Simulation summary

| Compound | Symmetry | Case | Theory | Remark | Result | experiment |
|---|---|---|---|---|---|---|
| Rb₂P₃N₃ | Fmmm | - | r²SCAN | doubtful | directional harmonic mean hole mass ⟨1/mh*⟩⁻¹ 0.563 m_0 | - |
| Cs₂NaIrCl₆ | P3̄m1 | - | evGW0@r²SCAN | - | theoretical smallest direct gap 5.269 eV | - |
| Au2CrO2 | P-3m1 | +1% biaxial strain in the (0001) plane, other dimensions held | r²SCAN+rVV10 | - | spin polarization near EF 85.38 %; largest local magnetic moment (spin contribution) 2.422 μ_B; strain energy 3.007 meV per atom; mean biaxial stress (tension positive) 3.667 GPa | - |
| ZnBi₂Te | R3m | - | vdW-DF2 | - | cell volume per atom 39.7 A^3/atom | - |
| BaS₃ | C2/m | - | PET-OMat-S (machine-learned potential) | - | formation enthalpy -0.95 eV per atom | - |
| K2TlPO4 | I-42m | - | HSE06 | - | theoretical band-gap energy 4.74 eV | - |
| L12 Mn3Ge | Pm-3m | -1% biaxial strain in the (001) plane | mBEEF | - | total magnetic moment per atom 1.77 μ_B/atom | unstrained Mn3Ge (D0_22, I4/mmm): saturation moment per atom 0.23 μB (298 K, composition Mn3.4Ge) |
| GaSF | R3m | at 2 GPa | CHGNet 0.3.0+D3(BJ) (machine-learned potential) | without LO-TO splitting | highest optical phonon frequency at Γ 636 cm^-1 | - |